orthorhombic MgNiO$_2$ (space group Pmmm) by PBEsol => hole mass (harmonic mean over directions) 1.035 m_e, shear modulus (Hill average) 108.7 GPa, Young's modulus (Hill average) 273.7 GPa, largest spin moment on one atom 1.287 μB, Poisson's ratio (Hill average) 0.259, longitudinal speed of sound in a polycrystal 7.921 km/s
rhombohedral SrLa$_2$HfO$_6$ (space group R-3) by LDA => hole mass (harmonic mean over directions) 1.706 m_e
rhombohedral CuCPS (space group R3m) by mBEEF => hole mass (harmonic mean over directions) 0.578 m_e
rhombohedral Sc$_2$PbZrO$_6$ (space group R3) by BLYP => hole mass (harmonic mean over directions) 6.830 m_e
cubic double perovskite Ba$_2$YNbO$_6$ by r²SCAN (remark: doubtful) => hole mass (harmonic mean over directions) 1.451 m_e
tetragonal Sr$_4$ZnO$_5$ (space group I4/m) by PBEsol (remark: doubtful) => hole mass (harmonic mean over directions) 1.455 m_e
trigonal Mg$_3$Zn$_3$S$_2$Se$_4$ (space group P3m1) by PBEsol => hole mass (harmonic mean over directions) 0.395 m_e
tetragonal LuHf$_2$NbO$_8$ (space group I-4m2) by BLYP => hole mass (harmonic mean over directions) 3.522 m_e
monoclinic MgZnSn$_2$P$_4$O$_{16}$ (space group C2/m), +3% biaxial strain in the (001) plane by r2SCAN+rVV10 => hole mass (harmonic mean over directions) 2.336 m_e
cubic InBr (space group Pm-3m) by GLLB-SC => hole mass (harmonic mean over directions) 0.314 m_e
rhombohedral CIn$_4$Cl$_6$O (space group R3m), at 1 GPa by rMS-RPBEl (remark: doubtful) => hole mass (harmonic mean over directions) 1.133 m_e
orthorhombic GeH$_3$Cl (space group Cmc2$_1$), at 4 GPa by r2SCAN+D3(BJ)-ATM (remark: doubtful) => hole mass (harmonic mean over directions) 0.975 m_e
tetragonal BAl$_4$As$_4$Sb (space group I-4m2) by PBEsol (remark: doubtful: the gap is so narrow that the bands may be inverted) => hole mass (harmonic mean over directions) 0.353 m_e
monoclinic C$_{14}$H$_8$N$_2$ (space group P2$_1$), at 3 GPa by r2SCAN+D3(BJ) (remark: doubtful: two programs disagree under rVV10) => hole mass (harmonic mean over directions) 1.795 m_e
hexagonal CsMnBr$_3$ (space group P6$_3$/mmc), +1% biaxial strain in the (0001) plane by r²SCAN (remark: not the ground state; doubtful) => hole mass (harmonic mean over directions) 1.277 m_e
triclinic C$_8$H$_7$ClO$_2$Ru (space group P-1), at 2 GPa by r2SCAN+D3(BJ) (remark: doubtful) => hole mass (harmonic mean over directions) 4.078 m_e